Computed values

Crystal, Space group, Case, Method, Remark, Formation energy per atom [eV/atom], experiment
Bi₆Te₅SSe₃, -, sheet, GGA-PBEsol, -, -0.2, -
InGaSSe, R3m, -, PBE+D3, doubtful: it includes the strain energy of another functional's geometry, -0.6, -
spinel CuCrTiS₄, Imma, -, BLYP, doubtful: it includes the strain energy of another functional's geometry, -0.9, -
TaSnSe4, P2/m, "sheet, 1 layer", GGA-PBE, doubtful: it includes the strain energy of another functional's geometry, -0.5, -
θ-Al2O3, C2/m, -, DFT-LDA, doubtful: it includes the strain energy of another functional's geometry, -3.4, "Al2O3 (rhombohedral, R-3c): formation enthalpy -1675.7 kJ/mol, or -3.4735 eV/atom (298 K)"
SnC₃Si₈, Cm, -, GGA-PBE, doubtful: it includes the strain energy of another functional's geometry, 0.2, -
I-Cu₂WS₄, -, -, SCAN, doubtful: it includes the strain energy of another functional's geometry, -0.5, -
AgGaSbCl, R3m, -, GGA-PBE, -, -0.3, -
NbWMoC₃, Amm2, -, GGA-PBE, -, -0.2, -
V₂CrTa₃C₆, P6̄, -, PET-OMat-S (machine-learned potential), -, 0.0, -
alpha-SnO, P4/nmm, "sheet, 1 ML", PBE+D3(BJ), -, -1.2, -
PdNiGeSi, Pmn2₁, -, GGA-PBEsol, -, -0.5, -